{"compound": "methylated amorphous SiO2 (a model of SiOCH), with 2.8 Si-CH3 and 1.4 OH per nm²", "system": "butyltrihydroxysilane adsorbed, 1.45 nm² cell", "method": "r²SCAN+rVV10", "remark": "one patch of a glass that a learned potential made; the slab may have a lower form", "change in surface dipole moment per simulation cell upon adsorption (positive when its positive end faces outward) [e Å]": -0.24, "zero-point energy (ZPE) contribution to the adsorption energy [eV]": 0.09, "entropy change upon adsorption within the harmonic approximation, T = 250 °C, p = 1 bar [J/(mol K)]": -224}
{"compound": "clean (110) surface of molybdenum", "system": "isopropoxodimethylaluminium adsorbed, 1.12 nm² cell", "method": "r²SCAN+rVV10", "change in surface dipole moment per simulation cell upon adsorption (positive when its positive end faces outward) [e Å]": 0.47, "adsorption-induced work function change [eV]": -0.78, "zero-point energy (ZPE) contribution to the adsorption energy [eV]": -0.01, "entropy change upon adsorption within the harmonic approximation, T = 250 °C, p = 1 bar [J/(mol K)]": -231}
{"compound": "amorphous Si3N4 with 4.3 NH2 and 4.3 NH per nm², carrying the product of N-H* + Ru(EtCp)2 → N-Ru(EtCp)* + EtCpH", "system": "H2 adsorbed, 1.16 nm² cell", "method": "r²SCAN+rVV10", "remark": "one patch of a glass that a learned potential made; the precursor's own reaction is doubtful; the slab has a lower form", "change in surface dipole moment per simulation cell upon adsorption (positive when its positive end faces outward) [e Å]": -0.13, "zero-point energy (ZPE) contribution to the adsorption energy [eV]": 0.05, "entropy change upon adsorption within the harmonic approximation, T = 250 °C, p = 1 bar [J/(mol K)]": -74}
{"compound": "clean (111) surface of platinum", "system": "butylphosphonic acid adsorbed, 1.07 nm² cell", "method": "r²SCAN+rVV10", "remark": "its electronic state is in doubt", "change in surface dipole moment per simulation cell upon adsorption (positive when its positive end faces outward) [e Å]": 0.64, "adsorption-induced work function change [eV]": -1.09, "zero-point energy (ZPE) contribution to the adsorption energy [eV]": -0.04, "entropy change upon adsorption within the harmonic approximation, T = 250 °C, p = 1 bar [J/(mol K)]": -212}
{"compound": "clean (0001) surface of ruthenium", "system": "H2O adsorbed on a full inhibitor layer of 3-hexyne (bound by hexyne → C6H9* + ½ H2; 3.2 per nm²), 1.57 nm² cell", "method": "r²SCAN+rVV10", "change in surface dipole moment per simulation cell upon adsorption (positive when its positive end faces outward) [e Å]": 0.02, "adsorption-induced work function change [eV]": -0.03, "zero-point energy (ZPE) contribution to the adsorption energy [eV]": 0.10, "entropy change upon adsorption within the harmonic approximation, T = 250 °C, p = 1 bar [J/(mol K)]": -154}
{"compound": "clean (110) surface of tungsten", "system": "H2 adsorbed on a full inhibitor layer of methanesulfonic acid (bound by MeSO3H → CH3SO3* + ½ H2; 6.1 per nm²), 1.48 nm² cell", "method": "r²SCAN+rVV10", "change in surface dipole moment per simulation cell upon adsorption (positive when its positive end faces outward) [e Å]": -0.03, "adsorption-induced work function change [eV]": 0.03, "zero-point energy (ZPE) contribution to the adsorption energy [eV]": 0.06, "entropy change upon adsorption within the harmonic approximation, T = 250 °C, p = 1 bar [J/(mol K)]": -71}
{"compound": "clean (111) surface of copper", "system": "(2,4-dimethylpentadienyl)(ethylcyclopentadienyl)ruthenium adsorbed, 0.88 nm² cell", "method": "r²SCAN+rVV10", "remark": "crowded by its periodic images", "change in surface dipole moment per simulation cell upon adsorption (positive when its positive end faces outward) [e Å]": 0.63, "adsorption-induced work function change [eV]": -1.29, "zero-point energy (ZPE) contribution to the adsorption energy [eV]": -0.05, "entropy change upon adsorption within the harmonic approximation, T = 250 °C, p = 1 bar [J/(mol K)]": -181}
{"compound": "amorphous Al2O3 with 7.2 OH per nm²", "system": "(cyclopentadienyl)trimethoxohafnium adsorbed, 1.11 nm² cell", "method": "r²SCAN+rVV10", "remark": "one patch of a glass that a learned potential made; the slab has a lower form", "change in surface dipole moment per simulation cell upon adsorption (positive when its positive end faces outward) [e Å]": 0.17, "zero-point energy (ZPE) contribution to the adsorption energy [eV]": 0.13, "entropy change upon adsorption within the harmonic approximation, T = 250 °C, p = 1 bar [J/(mol K)]": -285}
{"compound": "clean TiN(100)", "system": "H2O adsorbed on a full inhibitor layer of butanethiol (bound by BuSH → C4H9S* + ½ H2; 5.6 per nm²), 1.78 nm² cell", "method": "r²SCAN+rVV10", "remark": "includes a rearrangement of the surface", "change in surface dipole moment per simulation cell upon adsorption (positive when its positive end faces outward) [e Å]": 0.02, "adsorption-induced work function change [eV]": -0.04, "zero-point energy (ZPE) contribution to the adsorption energy [eV]": 0.07, "entropy change upon adsorption within the harmonic approximation, T = 250 °C, p = 1 bar [J/(mol K)]": -165}
{"compound": "wurtzite ZnO(0001) surface hydroxylated with 5.6 OH/nm² at bridging sites", "system": "aniline adsorbed, 1.08 nm² cell", "method": "r²SCAN+rVV10", "remark": "includes a rearrangement of the surface; the polar slab has an unscreened field", "change in surface dipole moment per simulation cell upon adsorption (positive when its positive end faces outward) [e Å]": -0.18, "zero-point energy (ZPE) contribution to the adsorption energy [eV]": 0.07, "entropy change upon adsorption within the harmonic approximation, T = 250 °C, p = 1 bar [J/(mol K)]": -196}
{"compound": "AlN(0001) with 0.75 ML NH2 + 0.25 ML NH3 on the surface Al atoms", "system": "tetrakis(ethylmethylamido)hafnium adsorbed, 1.00 nm² cell", "method": "r²SCAN+rVV10", "remark": "crowded by its periodic images; the polar slab has an unscreened field", "change in surface dipole moment per simulation cell upon adsorption (positive when its positive end faces outward) [e Å]": -0.08, "zero-point energy (ZPE) contribution to the adsorption energy [eV]": 0.03, "entropy change upon adsorption within the harmonic approximation, T = 250 °C, p = 1 bar [J/(mol K)]": -230}
{"compound": "a-HfO2 with a surface OH coverage of 6.7 per nm²", "system": "H2 adsorbed on a full inhibitor layer of trimethoxy(propyl)silane (bound by Si(nPr)(OMe)3 + H* → SiC5H13O2* + CH4O; 2.5 per nm²), 1.19 nm² cell", "method": "r²SCAN+rVV10", "remark": "one patch of a glass that a learned potential made; the reference surface relaxed to a lower form", "change in surface dipole moment per simulation cell upon adsorption (positive when its positive end faces outward) [e Å]": 0.00, "zero-point energy (ZPE) contribution to the adsorption energy [eV]": 0.03, "entropy change upon adsorption within the harmonic approximation, T = 250 °C, p = 1 bar [J/(mol K)]": -50}
{"compound": "H-terminated Si(110) (one H per top-layer Si atom)", "system": "GeH4 adsorbed, 1.25 nm² cell", "method": "r²SCAN+rVV10", "change in surface dipole moment per simulation cell upon adsorption (positive when its positive end faces outward) [e Å]": 0.01, "zero-point energy (ZPE) contribution to the adsorption energy [eV]": 0.02, "entropy change upon adsorption within the harmonic approximation, T = 250 °C, p = 1 bar [J/(mol K)]": -103}
{"compound": "Cu2O(100) with 5.6 bridging OH per nm² (a model of copper's native oxide)", "system": "tricarbonyl(1,3-cyclohexadiene)ruthenium adsorbed, 1.43 nm² cell", "method": "r²SCAN+rVV10", "change in surface dipole moment per simulation cell upon adsorption (positive when its positive end faces outward) [e Å]": 0.24, "zero-point energy (ZPE) contribution to the adsorption energy [eV]": 0.01, "entropy change upon adsorption within the harmonic approximation, T = 250 °C, p = 1 bar [J/(mol K)]": -187}
{"compound": "non-crystalline TiO2 with 4.1 OH nm⁻², on which O-H* + MoCl5 → O-MoCl4* + HCl has taken place", "system": "H2 adsorbed, 1.46 nm² cell", "method": "r²SCAN+rVV10", "remark": "one patch of a glass that a learned potential made", "change in surface dipole moment per simulation cell upon adsorption (positive when its positive end faces outward) [e Å]": 0.04, "zero-point energy (ZPE) contribution to the adsorption energy [eV]": 0.07, "entropy change upon adsorption within the harmonic approximation, T = 250 °C, p = 1 bar [J/(mol K)]": -80}
{"compound": "clean (0001) surface of cobalt", "system": "(benzene)(1,3-cyclohexadiene)ruthenium adsorbed, 0.84 nm² cell", "method": "r²SCAN+rVV10", "remark": "crowded by its periodic images; the adsorbed molecule has a nearly broken bond", "change in surface dipole moment per simulation cell upon adsorption (positive when its positive end faces outward) [e Å]": 0.83, "adsorption-induced work function change [eV]": -1.78, "zero-point energy (ZPE) contribution to the adsorption energy [eV]": -0.14, "entropy change upon adsorption within the harmonic approximation, T = 250 °C, p = 1 bar [J/(mol K)]": -188}
{"compound": "amorphous-like RuO2 layer on Ru(0001) with 3.8 surface OH per nm² (modelling Ru's native oxide)", "system": "(dimethylamino)trimethylsilane adsorbed, 1.57 nm² cell", "method": "r²SCAN+rVV10", "remark": "includes a change of the surface's moments; includes a rearrangement of the surface; one patch of a glass that a learned potential made", "change in surface dipole moment per simulation cell upon adsorption (positive when its positive end faces outward) [e Å]": 0.87, "adsorption-induced work function change [eV]": -1.00, "zero-point energy (ZPE) contribution to the adsorption energy [eV]": 0.12, "entropy change upon adsorption within the harmonic approximation, T = 250 °C, p = 1 bar [J/(mol K)]": -223}